DFT results

Q: What does optB86b-vdW give for a bilayer of WSSe (Se-W-S from the bottom) on MoSSe (Se-Mo-S from the bottom) in AbA BcB stacking (registry given bottom first, anions in caps, strained to a shared lattice constant a) (remark: not checked against measurements)?
A: The potential step ΔV (upper minus lower vacuum) is -1396.7 mV, the wavenumber of the rigid-layer shear mode is 16.3 cm^-1 and the rigid-layer LBM frequency is 29.7 cm^-1.

Q: What does HSE06-D3(BJ) on r2SCAN+rVV10 geometries give for an antiparallel bilayer of ZrS2 on H-MoTe2 in AbA CbA stacking (registry given bottom first, anions in caps, strained to a shared lattice constant a) (remark: not checked against measurements)?
A: The potential step ΔV (upper minus lower vacuum) is -164.7 mV.

Q: What does HSE06-D3(BJ) on r2SCAN+rVV10 geometries give for a parallel bilayer of boron phosphide on WS2 in AbA Ab stacking (registry given bottom first, anions in caps, strained to a shared lattice constant a) (remark: not checked against measurements)?
A: The potential step ΔV (upper minus lower vacuum) is 44.6 mV.

Task: estimate the rev-vdW-DF2 result for a parallel bilayer of PtS2 on H-MoTe2 in AbA BcA stacking (registry given bottom first, anions in caps, strained to a shared lattice constant a) (remark: not checked against measurements).
Answer: potential step ΔV (upper minus lower vacuum) -481.1 mV, wavenumber of the rigid-layer shear mode 21.6 cm^-1 and rigid-layer LBM frequency 28.2 cm^-1

Task: estimate the HSE06-D3(BJ) on r2SCAN+rVV10 geometries result for a parallel bilayer of WSi2N4 on MoSi2N4 in AbBcBbA CaAbAaC stacking (registry given bottom first, anions in caps, strained to a shared lattice constant a) (remark: not checked against measurements).
Answer: potential step ΔV (upper minus lower vacuum) -127.9 mV

Task: estimate the rev-vdW-DF2 result for a parallel bilayer of PtSe2 on SnS2 in AbC CaB stacking (sites lettered from the bottom, anions in capitals, strained to a common lattice) (remark: not checked against measurements).
Answer: potential step ΔV (upper minus lower vacuum) -37.6 mV

Q: What does optB86b-vdW give for an antiparallel bilayer of PtSe2 on ZrS2 in AbC BaC stacking (sites lettered from the bottom, anions in capitals, strained to a common lattice) (remark: not checked against measurements)?
A: The potential step ΔV (upper minus lower vacuum) is -74.8 mV, the wavenumber of the rigid-layer shear mode is 13.3 cm^-1 and the rigid-layer LBM frequency is 30.7 cm^-1.

Task: estimate the rev-vdW-DF2 result for a bilayer of MoSSe (Se-Mo-S from the bottom) on MoSe2 in AbA AbA stacking (sites lettered from the bottom, anions in capitals, strained to a common lattice) (remark: not checked against measurements).
Answer: potential step ΔV (upper minus lower vacuum) -731.6 mV